Computed values

Q: What does HSE06 give for Li<sub>9</sub>BiSb<sub>2</sub> (Immm) (+1.5% (001) biaxial strain, out-of-plane dimension fixed) (remark: doubtful)?
A: The effective mass of electrons is 0.33 mₑ.

Task: estimate the PBEsol result for Mg3GaN3 (P63/mmc) (remark: doubtful: the gap is so narrow that the bands may be inverted).
Answer: effective mass of electrons 0.13 mₑ